Simulation summary

| compound | space group | system | functional | remark | result | measured |
|---|---|---|---|---|---|---|
| TaSiTe | P4/nmm | free-standing 2D crystal, 1 monolayer | optB88-vdW | - | density of states N(E) averaged over approximately EF ± 0.2 eV 0.428 states/eV per atom | - |
| TiNi4Al5 | P4/mmm | - | GGA-PBEsol | - | density of states N(E) averaged over approximately EF ± 0.2 eV 0.492 states/eV per atom; shear modulus (VRH average) 84.68 GPa; Young's modulus E in the Hill approximation 215.5 GPa; elastic stiffness c11 227.6 GPa; elastic stiffness c12 121.4 GPa; elastic stiffness c13 125.8 GPa | - |
| BaAgBi | P-6m2 | (11-20) slab, 12.2-Å-thick slab | r²SCAN | - | density of states N(E) averaged over approximately EF ± 0.2 eV 0.129 states/eV per atom | - |
| Cu2SiS3 | Imm2 | - | GGA-PBEsol | - | bulk modulus K 94 GPa | - |
| RuIr2Si2 | P-3m1 | (0001) slab, 10.2-Å-thick slab | r²SCAN | - | WF 4.91 eV | - |
| Ag2Cu7 | I4/mmm | - | SOGGA | doubtful: it includes the strain energy of another functional's geometry | formation enthalpy 0.05 eV per atom | - |
| tin(IV) oxide | Fd-3m | (0 0 1) slab, 8.9-Å-thick slab | r2SCAN+rVV10 | - | calculated minimum direct band gap 1.581 eV | bulk SnO2 (rutile, P42/mnm): band gap = 3.7 eV (0 K) |
| SrLaGa2 | P21/m | (010) surface, 10.8 Å film | HSE | - | density of states N(E) averaged over approximately EF ± 0.2 eV 0.642 states/eV per atom | - |
| LiAgSO4 | I-4 | (1 0 0) slab, 12.7-Å-thick slab | r²SCAN | - | E_surf 0.37 J/m^2 | - |
| AlB3N4 | R3m | (11-20) slab, 4.0-Å-thick slab | BEEF-vdW | - | conduction band minimum below the vacuum level 4.59 eV | - |
| CsCl-type RhIn | Pm-3m | Zr dopant on an In site, Zr doping level: 12.5% | optB88-vdW | - | density of states N(E) averaged over approximately EF ± 0.4 eV 0.545 states/eV per atom | - |
| gamma-trititanium pentaoxide | - | Si dopant on an O site (site 1 of 3), 1 out of 20 | r2SCAN+rVV10 | - | density of states N(E) averaged over approximately EF ± 0.4 eV 0.577 states/eV per atom | - |
| δ-AuSn | P63/mmc | Na substituting for Sn, 1 in 16 | r2SCAN+SOC | - | density of states N(E) averaged over approximately EF ± 0.4 eV 0.320 states/eV per atom | - |
| Ga2Al2AsSb3 | P1 | neutral Al vacancy defect (next to 2 As and 2 Sb), 32-atom supercell, referenced to the pure elements | HSE | doubtful: it includes the strain energy of another functional's geometry | E_form 3.60 eV | - |
| Cd2Hg3S2Te3 | R3m | (11-20) slab, 8.8-Å-thick slab | GGA-PBEsol | - | conduction band minimum below the vacuum level 4.32 eV | - |
| TiRuPtAl | P4mm | - | DFT-LDA | doubtful: it includes the strain energy of another functional's geometry | formation enthalpy -0.88 eV per atom | - |
| Ti4N2PSb | P-6m2 | neutral Sb vacancy defect, 32 atoms per supercell | GGA-PBEsol | - | density of states N(E) averaged over approximately EF ± 0.4 eV 0.540 states/eV per atom | - |
| AgCu4Al2 | I4/mmm | (1 0 0) slab, 4.5-Å-thick slab | HSE | doubtful | density of states N(E) averaged over approximately EF ± 0.2 eV 0.198 states/eV per atom | - |
| MgTeO4 | F-43m | - | MS1 | - | median energy of optical excitations 8.981 eV | - |
| Ge6S3Se2Te | Cm | neutral antisite Se on the Ge sublattice (next to 4 S, 1 Se and 1 Te), 36-atom supercell, referenced to the pure elements | GGA-PBEsol | doubtful | E_form 1.31 eV | - |
| Ti5MoMn6 | Immm | (0 0 1) slab, 18.7-Å-thick slab | r²SCAN | doubtful | calculated energy band gap 0.00 eV | - |
| Zr3Fe2Au | P4/mmm | (1 0 1) slab, 5.9-Å-thick slab | r²SCAN | doubtful | maximum atom-resolved spin moment 1.952 μ_B | - |
| Hf6PtSn | Pm-3 | Cu dopant on a Pt site, 1 out of 4 | r²SCAN | - | density of states N(E) averaged over approximately EF ± 0.4 eV 0.854 states/eV per atom | - |
| Mg2PdBi | P4/mmm | - | HISS | - | density of states N(E) averaged over approximately EF ± 0.4 eV 0.295 states/eV per atom | - |
| Ge2Bi2Se5 | P-3m1 | sheet, 1 layer | DFT-LDA | - | energy of cleavage 0.35 J/m^2 | - |
| Nb2Ni7 | C2/m | vanadium dopant on a Nb site, V doping level: 25% | MVS | - | density of states N(E) averaged over approximately EF ± 0.4 eV 0.935 states/eV per atom | - |
| Hf2RuZn | P4/mmm | neutral Hf vacancy, 32-atom cell, from the pure elements | DFT-LDA | doubtful: it includes the strain energy of another functional's geometry | E_form 3.28 eV | - |
| W4STe7 | Cm | neutral S self-interstitial, 24-atom supercell, referenced to the pure elements | rev-vdW-DF2 | doubtful: it includes the strain energy of another functional's geometry | E_form 1.29 eV | - |
| AuAg | Pmma | (001) surface, 15.0 Å film | r²SCAN | - | mean nearest-neighbor separation 2.848 angstrom; z_max − z_min of the slab's atomic positions 13.30 angstrom; min. internuclear distance 2.834 angstrom | - |
| Ca2AlGeAs | P-1 | Pb dopant on an As site, 1 out of 6 | AM05 | doubtful: the moment doesn't fit the electron count, so bands are partly filled on this k-mesh | calculated E_gap (HOMO-LUMO) 0.000 eV | - |
| CrGeO4 | I41md | - | MACE-MPA-0 (machine-learned potential) | - | V/N 9.9 Å³ per atom | - |
| Ti3Ir2NiIn2Al | Amm2 | (010) surface, 6.3 Å film | r²SCAN | - | density of states N(E) averaged over approximately EF ± 0.2 eV 1.016 states/eV per atom | - |